Computed values

compound; symmetry; system; theory; remark; result
Mo substituting for Al at the coincidence interface of RuAl(110) with Ta-terminated WC-type TaN(0001); -; most stable site, one solute atom per 1.51 nm², matched at 6:10 surface cells, rotated by 24.7°, TaN strained by 1.6% and -0.5%; r2SCAN; an idealized interface, with no sites tried inside the TaN; "shortest Mo-Ru distance from the solute 2.56 Å; shortest Mo-Al distance from the solute 2.91 Å; Mo solute charge from Bader analysis 0.85 e; Voronoi polyhedral volume of the Mo solute atom 13.7 Å3"
CoCl2(10-14); -; ligand transfer Cl* + Al(CH3)3 → CH3* + AlCl(CH3)2, which hands CH3 to a top Co atom (originally bonded to 5 Cl), 1.49 nm² cell; RPBE//r2SCAN+rVV10; not checked against measurements; "E_ads of the reactant prior to reaction (more negative = stronger binding) 0.18 eV; energy change of reaction, separated reactants to products after desorption 0.47 eV"
reaction Co(iPr-dad)2* → Co(iPr-dad)* + iPr-dad* on Co/Si-terminated CoSi(100) precovered with 20.5 Co per nm²; -; 1.56 nm² cell, iPr-dad: 1,4-diisopropyl-1,4-diazabutadiene; rev-vdW-DF2; "this method missed its lab check on clean surfaces' barriers; the barrier may be far too high, as the path may not begin at the reactant's lowest pose; the surface itself rearranges; DFT didn't follow the whole path"; "ETS − EIS, with the adsorbed reactant as initial state 3.01 eV; Ea,app (from the gas-phase reactant) -1.56 eV"
hydroxylated (-111) surface of monoclinic HfO2 with 2.3 terminal OH/nm² and 2.3 bridging OH/nm²; -; band of the symmetric C-H stretch of CH3 bonded to In (2 modes per cell) at the reacting site after the step O-H* + InMe3 → O-InMe2* + CH4, lateral cell size 1.3 nm²; r2SCAN+rVV10; the product may have lower forms; average length of the stretching bonds 1.094 Å
bare Ru(0001); -; "band of the antisymmetric deformation of CH3 bonded to N (the lower in wavenumber of 2 such; 2 modes per cell) at the reacting site before the step NMe2* + H* → HNMe2 (earlier: HNMe2 dissociates at a bond to H), 1.0 nm² cell"; PBEsol; not checked against measurements; IIR per cell (E ⊥ surface) 0.0 km/mol
aluminum; No. 225; substitutional Sb on the Al site at the 1/2⟨110⟩ 60° dislocation, b = 1/2⟨110⟩, ξ ∥ ⟨110⟩, (111) glide plane, defect repeated periodically every 8.5 Å along the line; PBEsol; the same calculation in r2SCAN missed its lab check; segregation energy to the dislocation, sign chosen so that positive means attraction 0.47 eV
bixbyite indium oxide; No. 206; complex of interstitial F and substitutional Hf on the In site, ground-state configuration in each charge state; DD-r2SCAN; not checked against measurements; "relaxation volume ΔV_rel of the 0 charge state 4.6 Å3; lowest (most negative or least positive) strain derivative of the formation energy among defect orientations, (001) biaxial tension, q = 0 -58 meV/%; (dE_f/dε_∥)_max over orientations, (001) biaxial strain, tension positive, q = 0 -49 meV/%; minimum ∂E_form/∂ε over orientations, uniaxial tension along [110] with lateral relaxation, charge state 0 -44 meV/%; strain derivative of the defect formation energy for uniaxial stress along [110] (tensile strain positive), charge state 0, maximum over defect orientations 3 meV/%"
amorphous In-Ga mixed oxide with a molar In-to-Ga ratio of 2:1; -; O atom (neighbours Ga at 1.82 Å (which has 5 O), Ga at 1.91 Å (6 O), In at 2.15 Å (6 O)), sample 3, generated by quenching, no defect introduced, smeared by 1 eV, energy axis anchored to the peak position measured for ZnO; r2SCAN with half a core hole; "such values missed their lab check; a learned potential made the glass"; "O K-edge absorption onset at a cross section of 0.25 Mb 532.28 eV; centre of gravity of the oxygen K-edge X-ray absorption spectrum over 528–548 eV 539.48 eV; O K-edge XAS peak position (1st of 2 peaks) 534.9 eV; position of the 2nd of 2 oxygen K-edge absorption peaks 541.0 eV"
4H-SiC(11-20), clean before adsorbing 1.9 Cl nm⁻²; -; removal of one surface atom as SiCl(g), lateral cell area of 1.07 nm²; HSE06//r2SCAN+rVV10; "not checked against measurements; an upper bound"; energy of removal at the most favourable site found, using surface ligands where any are needed 5.52 eV
zinc-blende GaAs; F-43m; C on As's site next to interstitial Li, charge 0, C3v symmetry, local vibrational mode: the 4th highest of 4; r2SCAN; -; "proportion of the vibrational mode's kinetic energy localised on the lithium of the defect 0.81; kinetic energy fraction of the mode localised on the largest contributor of the 3 Ga neighbours at 2.11 Å from the defect C 0.03; kinetic energy fraction of the mode localized on the 2nd largest contributor of the 3 Ga neighbors at 2.11 Å from the defect C 0.03; fraction of the mode's kinetic energy on a Ga atom 2.11 Å from the defect's C atom (3rd largest fraction among 3 such atoms) 0.03; fractional contribution to the kinetic energy of the mode from one arsenic atom located 2.50 Å from the defect lithium 0.02; angle between ⟨111⟩ and the displacement of the defect Li atom 3 degrees"
Ta atom occupying an Ti site in amorphous Ti38B25N37; -; averaged over the different sites; RPBE on r2SCAN geometries; "not checked against measurements; a learned potential made the glass"; substitutional formation energy referenced to bulk Ta and bulk Ti 1.07 eV
amorphous 2:3:1 indium-gallium-zinc oxide; -; "Ga atom (neighbours O at 1.86, 1.89, 2.01 and 2.17 Å; H at 1.62 Å; nearest metal In at 3.28 Å; 1.62 Å from the defect) at an O vacancy holding one H (charge -1; as H on metal; the missing O was bonded to 2 In and 2 Ga; nearest metals Ga at 1.8 Å, In at 2.4 Å, Ga at 2.5 Å, In at 3.1 Å and In at 3.3 Å)"; r2SCAN ΔSCF; "not checked against measurements; a learned potential made the glass; it may ionize in a larger cell; metals trap two of the electrons, and in HSE06 such forms are almost never as stable as charge +1; without the cell's charged background, about 0.2 eV higher per unit of positive charge"; Ga 2p core-level binding energy shift relative to the Ga average in the defect-free film 0.16 eV
zinc telluride; No. 216; complex of a Te vacancy and substitutional N on the Te site, ground-state configuration in each charge state; HSE06; not checked against measurements; "variation in defect formation energy with Fermi level at the top of the valence band, charge state +1, isotropic volume change of -1.5% -107 meV; variation in defect formation energy with Fermi level at the top of the valence band, charge state +1, isotropic volume change of +1.5% 94 meV; change in defect formation energy at -2% biaxial strain in the (001) plane, most favorable orientation, charge state +1, Fermi level at the VBM -137 meV; change in defect formation energy at +2% biaxial strain in the (001) plane, most favorable orientation, charge state +1, Fermi level at the VBM 129 meV; strain-induced shift in formation energy for the lowest-energy defect orientation, uniaxial stress along [110], -1% strain, q = +1, EF = E_VBM 1 meV; strain-induced shift in formation energy for the lowest-energy defect orientation, uniaxial stress along [110], +1% strain, q = +1, EF = E_VBM 15 meV"
hydrogen-passivated Si(100)-2×1 surface with one H bonded to each dimer Si atom; -; reaction Si-H* + BCl3 → Si-Cl* + BHCl2 (ligand's swap with surface hydrogen), periodic cell with a 1.18 nm² cross section; transition-state theory on HSE06-D3(BJ)//r2SCAN+rVV10; not checked against measurements; "log10 of the gas-surface reaction rate per available site (s⁻¹) at a reactant partial pressure of 1 Torr and 100 °C -2.7; log10 of the gas-surface reaction rate per available site (s⁻¹) at a reactant partial pressure of 1 Torr and 200 °C -1.8; log10 of the gas-surface reaction rate per available site (s⁻¹) at a reactant partial pressure of 1 Torr and 300 °C -1.2; log10 of the gas-surface reaction rate per available site (s⁻¹) at a reactant partial pressure of 1 Torr and 400 °C -0.8; decadic logarithm of the unimolecular rate constant (s⁻¹) for reaction of the adsorbed complex at 100 °C 3.6; decadic logarithm of the unimolecular rate constant (s⁻¹) for reaction of the adsorbed complex at 200 °C 5.3"
Ga3AlP4; No. 215; substitutional vanadium on the Al site, chemically ordered alloy; HSE06; this method missed its lab check; "max. stable charge state q 0.00 e; lowest stable charge state -1 e"
wurtzite gallium nitride; No. 186; complex of substitutional Li on the Ga site and substitutional Al on the Ga site, M_tot = 2 μ_B at q = 0, M_tot = 1 μ_B at q = -1; HSE06; "from an extrapolated curve; such values missed their lab check"; "lattice relaxation energy in charge state 0, starting from the relaxed structure of charge state -1 0.49 eV; S (q = 0, from the q = -1 geometry) 12"
amorphous Ga-Zn mixed oxide with a molar Ga-to-Zn ratio of 2:1; -; "Zn atom (bonded to 4 O; 3.59 Å from the defect) at interstitial H (charge +1; as a hydroxyl; nearest metals Ga at 2.3 Å, Zn at 2.6 Å, Zn at 2.6 Å, Ga at 3.0 Å and Zn at 3.3 Å)"; HSE06 on r2SCAN geometries; "such values missed their lab check; a learned potential made the glass"; nuclear quadrupole coupling constant C_Q of ⁶⁷Zn -31.2 MHz
2H-WSe2 (space group P63/mmc) with Cl replacing 1% of the Se atoms (3.2×10²⁰ cm⁻³); -; layered crystal in bulk form, neutral dopant superlattice, r2SCAN+rVV10 cell parameters of the undoped host, SOC excluded; LAK on r2SCAN+rVV10 geometries; not checked against measurements; "energy of the conduction valley at 0.25 along K→H above the CBM, undoped host 0.260 eV; change on doping in the energy of the conduction valley at 0.25 of the way from K to H relative to the band edge 0.010 eV; depth of the K valence valley below the VBM, undoped host 0.223 eV; variation with doping of the valence-band valley depth at K below the VB maximum -0.004 eV"
amorphous 1:3:6 indium-gallium-zinc oxide; -; "In atom (bonded to 5 O; to 6 O without the defect; 2.43 Å from the defect) at an O vacancy (charge +2; the missing O was bonded to 3 In and 1 Zn; nearest metals Zn at 2.4 Å, In at 2.4 Å, In at 2.5 Å, In at 2.7 Å and In at 2.9 Å)"; r2SCAN; "such values missed their lab check, which had only other elements; a learned potential made the glass; includes a lasting rearrangement of the glass"; "C_Q (e²qQ/h) of ¹¹⁵In 235 MHz; electric-field-gradient (EFG) asymmetry η 0.47"
third intermediate in the aqueous cleavage of the Si-N bond of SiF3-N(SiH3)2 (a cluster model of silicon nitride) by F⁻; -; "1 further explicit water, etchant at 1 mol/L, associative path; at this point: adduct"; B3LYP-D4/C-PCM; -; "d(Si–N) for the bond to the leaving group 2.098 Å; d(Si–O) of the new bond 1.724 Å; angle between the newly bound group and the leaving group at the reaction center 88 degrees"
bulk BP (F-43m) in which Ge substitutes for 6.25% of the B (N_Ge = 2.7×10²¹ cm⁻³); -; periodic neutral impurities, r2SCAN lattice of the undoped host, spin-orbit coupling neglected; r2SCAN; not checked against measurements; "band velocity at the Fermi surface normalized to the undoped band's (corrected for the dopant array's band folding) 1.01; unfolded spectral weight at the Fermi wave vector kF 89 %; proportion of the band's wavefunction weight on Ge sites at E = EF 8.1 %; contribution of the replaced host atom to the band at the Fermi surface before doping 2.3 %"
amorphous 1:2:1 indium-gallium-zinc oxide; -; "In atom (with a share of the trapped electrons; neighbours O at 2.11, 2.11 and 2.24 Å; nearest metal In at 2.91 Å; 3.6 Å from the defect) at an O vacancy holding one H (charge -1; as H on metal; the missing O was bonded to 1 In and 2 Ga; nearest metals Ga at 1.9 Å, Ga at 1.9 Å, Zn at 3.0 Å, Ga at 3.1 Å and Ga at 3.2 Å)"; HSE06 on r2SCAN geometries; "such values missed their lab check, which had only other elements; a learned potential made the glass; it may ionize in a larger cell; metals trap two of the electrons, and in HSE06 such forms are almost never as stable as charge +1; includes a lasting rearrangement of the glass"; "C_Q (e²qQ/h) of ¹¹⁵In -348 MHz; electric-field-gradient (EFG) asymmetry η 0.75"
freestanding Hf0.5Zr0.5O2 membrane with (111) faces and 5 cation layers, derived from the polar oIII polymorph (Pca2_1); -; c-axis polarization, plane-by-plane Hf/Zr alternation, 2 extra F⁻ on the + surface and as many F in place of O on the − surface per 45 Å² cell; r2SCAN on r2SCAN+rVV10 geometries; "not checked against measurements; includes the effect of the field from its faces' net charge"; "area-normalized excess energy ΔE/2A (average of both faces, relative to the crystal and free HF and H2O at 0 K) 0.391 J/m²; energy with respect to the bulk monoclinic (P21/c) phase and isolated HF and H2O molecules at 0 K 165.4 meV per cation"
hexagonal lanthanum oxide; No. 164; complex of substitutional Zr on the La site and substitutional F on the O site, ground-state configuration in each charge state; r2SCAN; not checked against measurements; "(0/+1) defect level above the top of the valence band 3.91 eV; pressure coefficient of the (+1/0) transition level relative to the valence band maximum 5 meV/GPa; pressure coefficient of the (+1/0) transition level relative to the conduction band, as depth below the CBM -3 meV/GPa"
diamond-cubic germanium; No. 227; interstitial vanadium, at the measured lattice, charge +1, spin 2, about Td symmetry, nucleus: Ge with 4 Ge at 2.43 to 2.45 Å, 5.01 Å from the atom with the most spin, mean of 4 alike; HSE06; a mean over unlike nuclei or directions; "spin density integrated over the atom's Voronoi cell 0.005 electrons; PAW-sphere s spin population of the atom 0.004 electrons; integrated p spin density inside the atomic PAW sphere -0.003 electrons; Nd↑ − Nd↓ in the atom's PAW sphere 0.001 electrons"
amorphous 2:1:3 indium-gallium-zinc oxide; -; O atom (bonded to 2 In, 1 Ga and 1 Zn at 1.83 to 2.35 Å), quenched, defect-free, sample ID 7; r2SCAN with semicore states; "such values missed their lab check; a learned potential made the glass"; C_Q(¹⁷O) -2.86 MHz
rhombohedral LaAlO3; R-3c; interstitial Mo, with the pure elements as reservoirs; rev-vdW-DF2 with HSE06 band edges; "a lower state may be missing; not checked against measurements"; "defect formation enthalpy with the Fermi energy at midgap 8.84 eV; energetically most favorable charge state, Fermi level halfway between VBM and CBM 3 e"
6-fold site of α-AlF3(01-12); -; ligand transfer F* + Ga(CH3)3 → CH3* + GaF(CH3)2, which hands CH3 to a top Al atom (originally bonded to 6 F), lateral cell area of 1.92 nm²; r2SCAN+rVV10; not checked against measurements; "E_ads of the reactant prior to reaction (more negative = stronger binding) -1.49 eV; energy change of reaction, separated reactants to products after desorption 0.75 eV; ΔE_rxn (separated reactants → adsorbed products, before desorption) -1.60 eV; desorption energy of the gaseous reaction product 2.35 eV"
adsorbed RuO4 on Al-terminated RuAl(100) carrying 16.7 pre-adsorbed H per nm²; -; simulation cell of 1.07 nm² in the surface plane; optB88-vdW//rev-vdW-DF2; "the same calculation in rev-vdW-DF2 missed its lab check on clean surfaces; the surface itself rearranges; the layer rearranges into a higher form than its reference, and a lower one may exist"; "energy of adsorption (negative = exothermic) -7.69 eV; adsorption energy difference from the bare surface (positive if weaker) 0.65 eV"
wurtzite AlN; P63mc; Mo on Al's site, charge +2, spin 1/2, about Cs symmetry, nucleus: Mo with 4 N at 1.88 to 1.95 Å, part of the defect and with the most spin; HSE06; -; "spin density integrated over the atom's Voronoi cell 0.762 electrons; PAW-sphere s spin population of the atom 0.004 electrons; integrated p spin density inside the atomic PAW sphere -0.003 electrons; Nd↑ − Nd↓ in the atom's PAW sphere 0.700 electrons"
product complex for the gas-phase ligand-exchange reaction RuHCl3 + BH3 → RuH2Cl2 + BH2Cl; -; 2S+1 = 1; PW6B95-D3(BJ)//ωB97X-D3(BJ); "not checked against measurements; a ground state's spin is unsure"; enthalpy relative to the separated reactants at 298 K -135.9 kJ mol⁻¹
amorphous 4:1:1 indium-gallium-zinc oxide; -; "O atom (bonded to 2 In and 1 Ga; 3.20 Å from the defect) at an O vacancy with one H 3.5 Å away (charge -1; as H on metal; the missing O was bonded to 2 In and 1 Ga; the metals nearest to the vacant site are In at 1.7 Å, In at 1.8 Å, In at 2.1 Å, In at 3.0 Å and In at 3.6 Å)"; HSE06 on r2SCAN geometries; "such values missed their lab check; a learned potential made the glass; it may ionize in a larger cell; metals trap two of the electrons, and in HSE06 such forms are almost never as stable as charge +1"; C_Q(¹⁷O) 4.80 MHz